According to r2SCAN, Ti₃MgN₄ [Cmmm] has a shear elastic modulus of 200 GPa and a Young's modulus of elasticity of 478 GPa.

At the r2SCAN+rVV10 level, double perovskite NbErSr₂O₆ shows a density of 6.39 g/cc and a ΔE vs. competing phases of -44 meV atom⁻¹.

According to r2SCAN, Tm₈SiP₆ [Fm3̄m] has a heat of formation of -1.55 eV atom⁻¹.

At the r2SCAN+rVV10 level, Se2S [C2] (temperature: 300) shows a r2SCAN Boltzmann-transport lattice thermal conductivity κ_l along the best-conducting direction at 300 K of 3.87 W/m-K, a direction-averaged phonon thermal conductivity of the isotopically pure crystal at 300 K from the Boltzmann transport equation with r2SCAN of 1.85 W/m-K, a fractional four-phonon contribution to the inverse lifetime of heat-carrying phonons at 300 K from Boltzmann transport theory at the r2SCAN level of 11.7 %, a phonon mean free path at 50% cumulative lattice thermal conductivity at 300 K (BTE, r2SCAN) of 10.8 nm, a lattice thermal conductivity κ_a at 300 K from r2SCAN BTE calculations of 0.92 W/m-K and a r2SCAN lattice thermal conductivity κ_L in the b direction at 300 K from the phonon Boltzmann equation of 0.68 W/m-K.

According to Boltzmann equation in PET-MAD, on a structure that the potential relaxed and DFT didn't, Ga₂GeO₅ [P2₁/m] (temperature: 300) has an off-diagonal share of the lattice thermal conductivity at 300 K in an MLIP-based BTE calculation of 15.05 %, a 4ph share of the total scattering rate of heat-carrying phonons at 300 K (phonon BTE with an ML potential) of 18.3 %, a phonon mean free path at which the normalized cumulative κ_L reaches 0.5 (BTE with an MLFF, T = 300 K) of 7.8 nm, a lattice thermal conductivity κ_a at 300 K (Boltzmann transport, ML potential) of 1.93 W/m-K, a lattice contribution to the thermal conductivity along b at 300 K (Boltzmann transport, ML interatomic potential) of 5.80 W/m-K and a c-axis κ_lat at 300 K from Boltzmann transport with a machine-learned force field of 2.31 W/m-K.

At the r2SCAN with the gap of G0W0@r2SCAN, with independent particles level, Nb₂Ta₂SnTi₃Al₄O₂₄ [Pm] (gap: G0W0, wavelength: 193, period: 100, width: 30, height: 150) shows a thin-film refractive index (n) at λ = 193 nm of 2.40 and a film extinction coefficient at 193 nm of 1.15.

According to r2SCAN, Pd₂MgCaSr [Pnma] has a total magnetic moment per atom of 0.00 Bohr magnetons per atom.

According to AMSET without the carriers' screening of phonons (r2SCAN's bands fitted to HSE06's, with spin-orbit coupling), ZnMgAsI [R3̄m] (temperature: 900, bands: hse06, carriers: electrons, doping: 19) has an intrinsic electron–polar-phonon scattering rate at 900 K of 283.0 per ps and an n-type Seebeck coefficient S (10¹⁹ cm⁻³, 900 K, AMSET) of -487 uV/K.

According to r2SCAN+Gutzwiller, Ta₃Sb [Pm3̄n] has a m*/m_band (Gutzwiller approximation) of 1.03.

At the r2SCAN level, a (011̄5) slab of V₂TiN₃ [R3̄m] shows a specific surface energy of 1.68 J/m^2.

According to r2SCAN, K₄Rb₂O [I4/mmm] has a heat of formation of -0.48 eV atom⁻¹.

At the HSE06 level, Al₇O₂₃P₅ [P1] shows a calculated direct band gap of 7.16 eV.

According to r2SCAN, Pd₆HfSc [Fm3̄m] has a shear elastic modulus of 84 GPa and a Young's modulus of elasticity of 219 GPa.

At the PBEsol level, GaSc₃B [Pm3̄m] shows a calculated band gap of 0.00 eV.

According to PBEsol, a (001) slab of Re₄Mo₅W₃Ti₂ [P4/mmm] has a specific surface energy of 3.54 J/m^2.

According to r2SCAN+rVV10, ZnCd₂BeAs₈ [P1] has a cell volume per atom of 23.9 Å^3/atom.

At the rev-vdW-DF2 level, niobium disulfide [R3̄m] shows a total magnetic moment per atom of 0.00 Bohr magnetons per atom.

At the r2SCAN level, WOI₄ [I4/m] shows a bulk modulus B of 22 GPa.

According to r2SCAN, marcasite-type iron diselenide [Pnnm] has an electronic dielectric permittivity ε_el (r2SCAN meta-GGA) of 18.06.

At the r2SCAN level, CuB₄As₃S₂ [I4̄m2] (temperature: 300) shows a c-axis phonon thermal conductivity κ_ph at T = 300 K (Boltzmann transport equation, r²SCAN meta-GGA) of 11.64 W/m-K.

At the AMSET without the carriers' screening of phonons (r2SCAN's bands fitted to HSE06's, with spin-orbit coupling) level, Bi₂PtBa₄ [I4̄2d] (temperature: 600, bands: hse06, carriers: electrons, doping: 19) shows an AMSET electron drift mobility at T = 600 K of 13 cm2/V·s, a second-best-axis μ_n at 600 K computed with AMSET of 2 cm2/V·s, a relative contribution of polar optical phonons to electron scattering in the pure crystal at 600 K of 94 %, an intrinsic electron–polar-phonon scattering rate at 600 K of 262.4 per ps, an electron drift mobility μ computed using AMSET at a carrier density of 10¹⁹ cm⁻³ and 600 K of 13 cm2/V·s and an AMSET n-type conductivity at 600 K for n = 10¹⁹ cm⁻³ of 23 S/cm.

According to HSE06, Bi₃CdMg₂Li₃ [Imm2] has a calculated direct band gap of 0.62 eV.

At the r2SCAN level, Al₂Zn₂CaGe₂ [P3̄m1] shows a shear elastic modulus of 48 GPa and a Young's modulus of elasticity of 114 GPa.

At the r2SCAN level, CdLi₂GeS₄ [I4̄2m] shows a shear elastic modulus of 20 GPa and a Young's modulus of elasticity of 52 GPa.